| compound | symmetry | case | method | remark | result |
|---|---|---|---|---|---|
| Ga5SbAs6 | Pmm2, orthorhombic | - | LAK | - | N(E) within ~0.4 eV of EF 0.142 states/eV per atom |
| Ba2FeNbO6 | P4/mmm | P4/mmm order with 67% unlike pairs | WC | - | N(E) within ~0.4 eV of EF 0.201 states/eV per atom; spin polarisation near the Fermi level -49.24 %; maximum spin magnetic moment on a single atom 3.497 Bohr magnetons |
| Li2MnCo3O8 | R3m, rhombohedral | - | DFT (PBEsol) | - | N(E) within ~0.4 eV of EF 0.424 states/eV per atom; spin polarisation near the Fermi level 73.17 %; maximum spin magnetic moment on a single atom 3.000 Bohr magnetons |
| HfZr2GeSe8 | Pmm2, orthorhombic | - | r2SCAN meta-GGA | - | N(E) within ~0.4 eV of EF 0.158 states/eV per atom |
| Ge6C5 | C2/m | - | vdW-DF-cx | - | N(E) within ~0.4 eV of EF 0.256 states/eV per atom |
| V5MoN6 | P-6m2 | on the lattice of Nb5MoN6 | r2SCAN meta-GGA | - | N(E) within ~0.4 eV of EF 0.310 states/eV per atom |
| RuNiCuAl3 | Cmcm, orthorhombic | - | r²SCAN+rVV10 | - | N(E) within ~0.4 eV of EF 0.420 states/eV per atom |
| Sn2Ge3C7 | P3m1, trigonal | - | DFT (PBEsol) | - | N(E) within ~0.4 eV of EF 0.128 states/eV per atom |
| Nb2MoWFe8 | P3m1 | - | r2SCAN meta-GGA | - | N(E) within ~0.4 eV of EF 0.950 states/eV per atom; spin polarisation near the Fermi level 13.57 %; maximum spin magnetic moment on a single atom 2.483 Bohr magnetons |
| NbWO4 | Pmn2_1, orthorhombic | (001) plane strained biaxially by +3.6% | DFT (PBEsol) | - | N(E) within ~0.4 eV of EF 0.477 states/eV per atom |
| Ti4Ni4GeSi3 | Pm, monoclinic | shear strain of +6.75% between the [010] and [001] directions | DFT (PBEsol) | - | N(E) within ~0.4 eV of EF 0.531 states/eV per atom; strain-induced change in total energy 21.50 meV per atom; stress in shear 7.849 GPa |
| NbVWS8 | Cm, monoclinic | under an applied pressure of 3 GPa | rev-vdW-DF2 | - | N(E) within ~0.4 eV of EF 0.291 states/eV per atom |
| Ni2Ag3Cu11 | P3m1, trigonal | - | DFT-LDA | - | N(E) within ~0.4 eV of EF 0.441 states/eV per atom |
| GaIn2As3 | Cmcm, orthorhombic | under an applied pressure of 1 GPa | DFT (PBEsol) | - | N(E) within ~0.4 eV of EF 0.480 states/eV per atom |
| CaZrNi6Si4 | P6/mmm, hexagonal | - | DFT (PBE) | doubtful | N(E) within ~0.4 eV of EF 0.759 states/eV per atom |
| ScYN2 | P3m1, trigonal | keeping the ScInN2 lattice | DFT (PBE) | - | N(E) within ~0.4 eV of EF 0.039 states/eV per atom |